When LiZr₂RhIn₂ in P4/mmm, No. 123 is calculated with GGA-PBEsol, the volume is 18.7 Å³ per atom. We ran PBEsol with the coupling to phonons on La₂YbTh in P4/mmm, No. 123 and found that its Sommerfeld coefficient γ is 25.70 mJ/(mol K²). We ran r²SCAN on PdBe₄Cd in F-43m, No. 216 and found that its density is 6.54 g/cm³, its energy above competing phases is 108 meV/atom, its cohesive energy is 3.58 eV/atom and its states at Fermi level is 0.15 per eV per atom. When LiHf₆Be₂₂ in Fm-3m, No. 225 is calculated with r²SCAN, the highest vibration at Γ, without the longitudinal shift is 650 cm⁻¹, the lowest optical vibration is 70 cm⁻¹ and the root-mean-square frequency of the vibrations is 447 cm⁻¹. When Hf₂TcAl in Fm-3m, No. 225 is calculated with GGA-PBEsol, the phonon-limited resistivity at 300 K along the best direction is 40.62 μΩ cm, the ratio of the highest to the lowest resistivity by direction is 1.00, the phonon-limited resistivity at 77 K by Ziman's formula is 6.81 μΩ cm, the rise of the phonon-limited resistivity with temperature at 300 K is 0.36 % per K, the Drude lifetime of the electrons at 300 K is 13.0 fs and the plasma energy in PBEsol is 3.05 eV. When YHg₃ in P6₃/mmc, No. 194 is calculated with r²SCAN, the share of sunlight that a flat surface absorbs is 29 %, the plasmonic quality −ε1/ε2 at 300 nm is 0.43, the reflectance at 300 nm is 49 % and the transmittance of daylight through a film 10 nm thick is 30 %. We ran rev-vdW-DF2 on ZnBe(CN₂)₂ in C222, No. 21 and found that its density is 2.86 g/cm³. We ran Boltzmann equation in PET-MAD, on a structure that the potential relaxed and DFT didn't on Tl₂ScGa₃O₉ in P6₃cm, No. 185 (temperature: 300) and found that its mean lattice thermal conductivity at 300 K by the Boltzmann equation in a learned potential is 7.27 W/(m K), its lattice thermal conductivity in its best direction at 300 K by the Boltzmann equation in a learned potential is 8.76 W/(m K), its lattice thermal conductivity in its worst direction at 300 K by the Boltzmann equation in a learned potential is 6.53 W/(m K), its ratio of the best direction's lattice thermal conductivity to the worst's at 300 K by the Boltzmann equation in a learned potential is 1.34, its mean lattice thermal conductivity with one isotope of each element at 300 K by the Boltzmann equation in a learned potential is 7.36 W/(m K) and its mean width of the phonons, as a share of their frequency, at 300 K by the Boltzmann equation in a learned potential is 2.0 %.